Calculated properties

tetragonal Al3 Ca1 Zn1 (I4mm, #107) by DFT-r2SCAN -> ε$_{2}$ at 3 eV excluding the intraband (Drude) term 25, ε$_{2}$ at 5 eV excluding the intraband (Drude) term 4.3
monoclinic Cl6 Te2 W1 (P2$_{1}$/c, #14) by r2SCAN+U+rVV10 -> magnetic moment per atom 0.00 Bohr magnetons per atom
triclinic Cs1 K1 Nb1 S2 Se1 (P$\bar{1}$, #2) by r2SCAN+rVV10 -> average Bader volume of Cs 39.4 Å3, average Bader volume of K 22.6 Å3, average Bader volume of Nb 16.1 Å3, average Bader volume of Se 45.0 Å3, average Bader volume of S 37.3 Å3
tetragonal Ga3 P1 Pt4 Sr2 (P$\bar{4}$m2, #115) by DFT-r2SCAN -> P 3p orbital occupancy per atom 3.7, P 3p-band center vs. E$_{F}$ (occupied states) -4.17 eV
tetragonal Al4 Ca1 W2 (I4/mmm, #139) by DFT-r2SCAN -> optical absorption per unit volume of a small spherical particle in water between 400 and 700 nm 15 μm²/μm³, optical absorption per unit volume of a small spherical particle in water between 700 and 1350 nm 6.5 μm²/μm³
rhombohedral Co2 Pt1 Sn4 (R$\bar{3}$m, #166) by DFT-r2SCAN -> compression modulus 104 GPa
triclinic F6 Na1 Np1 Rb2 (P$\bar{1}$, #2) by DFT-r2SCAN -> energy separation to the next valence band of the same spin 0.18 eV
rhombohedral Ni1 Si64 (R$\bar{3}$m, #166) by DFT-r2SCAN -> formation energy per atom 0.01 eV atom⁻¹
monoclinic Al4 Pd2 Sr3 (C2/m, #12) by DFT-r2SCAN -> C$_{44}$ 19.7 GPa, C$_{55}$ 20.9 GPa, C$_{66}$ 26.0 GPa, C$_{15}$ -4.8 GPa, C$_{25}$ -6.6 GPa, C$_{35}$ -2.1 GPa
tetragonal Al4 Co1 Ge2 La2 (I4/mmm, #139) by DFT-r2SCAN -> C$_{11}$ 173 GPa, C$_{12}$ 43.3 GPa, C$_{13}$ 39.3 GPa, C$_{33}$ 160 GPa, C$_{44}$ 49.9 GPa, C$_{66}$ 70.0 GPa
tetragonal Mg1 Pd5 Y4 (P4/mmm, #123) by DFT-r2SCAN -> ω$_{p}$ 5.20 eV, rms Fermi velocity ⟨v_F²⟩^(1/2) 6.91 ×10⁵ m/s, figure of merit ρ$_{0λ}$ 13.0 ×10⁻¹⁶ Ω m², lowest free-carrier plasma energy 4.63 eV, largest principal value of ω$_{p}$ 5.46 eV, product of resistivity and electron mean free path along the most favourable axis 12.0 ×10⁻¹⁶ Ω m²
monoclinic Rb2 S6 Sc2 U1 (C2/m, #12) by r2SCAN+rVV10 -> m$_{e}$* along a 12 m0, m$_{e}$*[010] 18 m0